Computed values

UCu2Ge2 (I4/mmm), (101) surface, ending in half a plane of U over Cu by r2SCAN -> outward relaxation of surface U atoms relative to the slab center -0.32 angstrom
Ca2GeO4 (Pnma), La on Ca's site, site 4c at 0.22 0.25 0.49, in the growth that favours it most by r2SCAN with HSE06 band edges -> formation energy (E_F = E_g/2) -0.66 eV
CaMn4Al8 (I4/mmm), (110) surface, ending in CaMn2 over 2 Al, 2 Al and 2 Mn by r2SCAN -> WF 3.3 eV
monoclinic Ge(SO3)2 (P21/c, monoclinic), carbon replacing oxygen (CO), at (0.28, 0.17, 0.97) on a 4e lattice site by DD-RSH-CAM -> (+/0) defect level above the top of the valence band 3.98 eV, (+/0) defect level below the bottom of the conduction band 3.29 eV, (0/-) defect level above the top of the valence band 4.92 eV, (0/-) defect level below the bottom of the conduction band 2.36 eV, (-/2-) defect level above the top of the valence band 6.22 eV, (-/2-) defect level below the bottom of the conduction band 1.05 eV
tetragonal barium rhodium boride (BaRh2B2) (I4/mmm, tetragonal), (1 0 1)-oriented surface, terminated by half a plane of Ba over Rh by r2SCAN -> outward relaxation of surface Ba atoms relative to the slab center -0.05 angstrom
monoclinic SrGa2Si2O8 (P21/c, monoclinic), erbium replacing strontium (ErSr) by r2SCAN with HSE06 band edges -> zero-phonon line for hole capture in charge state 0 5.03 eV, lattice relaxation energy for hole capture by the 0 charge state 2.13 eV, average phonon energy for hole capture in charge state 0 56 meV, lower bound to the Huang-Rhys S factor for hole capture at a centre in charge state 0 37.9, classical barrier for nonradiative hole capture in charge state 0 0.99 eV, peak emission energy E_em for hole capture at charge 0 (if radiative) 2.90 eV
orthorhombic thulium nickel carbide (TmNiC2) (Amm2, orthorhombic), (1 1 1)-oriented surface, terminated by Ni over Tm by r2SCAN -> WF 3.4 eV
orthorhombic dicalcium silicide (Pnma, orthorhombic), lithium replacing calcium (LiCa), 4c site (0.15, 0.25, 0.58) by DD-RSH-CAM -> (0/-) defect level above the top of the valence band 0.01 eV, (0/-) defect level below the bottom of the conduction band 0.66 eV
tetragonal calcium tungstate, native calcium interstitial (Ca_i), in the growth environment that most promotes this defect by r2SCAN with HSE06 band edges (remark: further charges may be stable) -> formation energy (E_F = E_g/2) 2.30 eV
orthorhombic BaAg intermetallic (Pnma, orthorhombic), (1 0 1)-oriented surface, terminated by Ba over Ba and Ag by r2SCAN -> outward relaxation of surface Ba atoms relative to the slab center -0.18 angstrom
monoclinic C8H4F3N (P21/c, monoclinic), hydrogen vacancy (VH), at (0.1, 0.15, 0.89) on a 4e lattice site by r2SCAN+rVV10 with HSE06 band edges -> ZPL energy for electron capture by the +1 charge state 2.41 eV, reorganization energy for electron capture by the q = +1 defect 0.30 eV, avg. phonon energy (e⁻ capture at q = +1) 171 meV, classical electron capture barrier for charge state +1 3.65 eV, emission peak energy for radiative electron capture in charge state +1 2.11 eV, photoluminescence linewidth at 300 K for recombination of a conduction-band electron with the defect in charge state +1 0.54 eV
tetragonal copper cadmium tin telluride (Cu2CdSnTe4) (I-42m, tetragonal), tin-on-copper antisite (SnCu) by r2SCAN+rVV10 with HSE06 band edges (remark: further charges may be stable) -> unpaired-electron count n_unp at a net charge of +2 1, unpaired-electron count n_unp at a net charge of +1 0.00
chalcopyrite BeGeN2, native nitrogen interstitial (N_i), host decomposition products as atomic reservoirs by r2SCAN with HSE06 band edges -> formation energy (E_F = E_g/2) 6.40 eV
monoclinic copper zinc gallium selenide (CuZnGaSe3) (Cm, monoclinic), chromium replacing zinc (CrZn), in the growth environment that most promotes this defect by r2SCAN with HSE06 band edges -> formation energy (E_F = E_g/2) 1.02 eV
(1 0 0) tetragonal Ba3ZnON2 surface (P4/mmm, tetragonal), terminated by half a plane of Ba2O over BaZnN2 by r2SCAN (remark: The ionisation energy lies outside the usual range, so it may be wrong) -> calculated surface bandgap E_g 0.67 eV
B-tantalum pentoxide, palladium replacing tantalum (PdTa) by r2SCAN with HSE06 band edges -> unpaired-electron count n_unp at a net charge of +2 3, unpaired-electron count n_unp at a net charge of +1 2, unpaired-electron count n_unp at a net charge of 0 1, unpaired-electron count n_unp at a net charge of -1 0.00, unpaired-electron count n_unp at a net charge of -2 1, unpaired-electron count n_unp at a net charge of -3 2